Within DFT (r2SCAN), an O atom (bonded to 1 In and 2 Ga at 1.87 to 2.09 Å) in low-density a-InGaZnO4 model with ρ = 5.24 g·cm⁻³ (defect-free, quenched sample 3) (remark: such values missed their lab check; a learned potential made the glass) is found to have a quadrupole coupling C_Q of ¹⁷O of 4.74 MHz and a field-gradient asymmetry η of 0.47.